First-principles data

Within PET-OMat-S (machine-learned potential), BaSrCa2Cu2N2 (space group Amm2) is found to have a vt (polycrystal) of 2.459 km s⁻¹ and a Debye temperature from elastic constants of 286.4 K.